First-principles data

compound, space group, case, functional, remark, result
C10H6F6N2O2, No. 2, -, TASK, doubtful, mean electron mass 2.81 m_e
TaNbC2, P-6m2, at 10 GPa, r2SCAN, -, density of states within about 0.2 eV of the Fermi level 0.344 states/eV per atom; mean Fermi velocity 4.860 10⁵ m/s
Cr1 S4 V4, No. 87, -, PBEsol+DMFT, -, largest lasting moment of a d shell in the paramagnet 0.356 μB; largest instantaneous moment of a d shell 1.883 μB; mass enhancement of the quasiparticles 1.331
Ni1 Si3 Zr1, No. 65, at 6 GPa, r2SCAN, -, lattice constant a 3.839 Å; lattice constant b 20.08 Å; lattice constant c 3.742 Å; density 5.394 g/cm³; mean distance to the nearest neighbour 2.305 Å; shortest distance from Si to its first shell of neighbours 2.144 Å
Cu1 Ir3 Mn4 Rh4 Si4, No. 215, -, SCAN+rVV10, -, calculated band gap 0.00 eV
beta-Y2NCl3, -, +2.4% uniaxial strain along [010], r2SCAN, -, longest distance from N to its first shell of neighbours 2.317 Å; mean transverse strain -0.774 %
Hf1 Pt2 Se6, No. 12, -, HSE06+D3(BJ), -, calculated smallest direct gap 1.609 eV
Ge4 Ir1 Rh1, No. 123, -, BLYP, -, volume 19.0 Å³/atom
Ti3Si3CN5, P3m1, -, r2SCAN, -, volume 10.2 Å³/atom
Li2 O6 S1 Si1, No. 146, -, PBE0+SOC, -, calculated band gap 7.97 eV
ordered CdMnS0.5Se1.5, No. 1, +2.4% uniaxial strain along [001], HSE06, -, mean electron mass 0.19 m_e
Ag1 Ca1 F4, No. 140, -, r2SCAN, -, calculated band gap 0.00 eV
Mg1 S2 Sn1, No. 129, -, PET-OMAD-S (machine-learned potential), doubtful: it relaxed to a cell whose proportions differ from the given one's by over 8%, elastic constant C11 100.7 GPa; elastic constant C12 52.00 GPa; elastic constant C13 25.89 GPa; elastic constant C33 74.52 GPa; elastic constant C44 -13.37 GPa
ordered Ta0.5Nb0.5As, No. 44, "+2.4% biaxial strain in the (001) plane, other dimensions held", PET-OMat-S (machine-learned potential), -, lowest optical phonon at the zone centre (negative if imaginary) 124.5 cm⁻¹
calcium titanate-type MgAl2O4, -, -, rMGGAC, -, mean electron mass 0.38 m_e
ordered Cd0.75Zn0.25Se0.5Te0.5, No. 160, -, PBEsol, -, shear modulus (Hill average) 16.68 GPa; Young's modulus (Hill average) 44.89 GPa; elastic constant C11 74.78 GPa; elastic constant C12 36.62 GPa; elastic constant C13 33.23 GPa